First-principles data

Within r2SCAN, Ac3CrN5 (I4/mcm) is found to have a NN Cr–N separation of 1.73 Å and a NN Ac–N separation of 2.63 Å.
Within r2SCAN, CaNi4Cu (P-6m2) is found to have a nearest-neighbour Ni–Ni distance of 2.41 Å, a NN Ni–Cu separation of 2.42 Å and a NN Ca–Ni separation of 2.83 Å.